First-principles data

We ran HSE on lithiophilite (LiMnPO₄) and found that its maximum absolute site-projected moment within Mn spheres is 4.25 μB. As measured, it has an ordered moment of 5.2 μB (olivine, for Mn, neutron diffraction).